Calculated properties

[HISS] carbon (Fd-3m, No. 227), point defect Ru_{C}, M_tot = 1 μ_B at q = +1, M_tot = 0 μ_B at q = 0 (remark: this method missed its lab check): transition level above valence band (+1/0) = 0.42 eV, transition level below conduction band (+1/0) = 5.60 eV